crystal  symmetry  method  incompressibility [GPa]
MnRh2Pt  P4/mmm  DFT-r2SCAN  222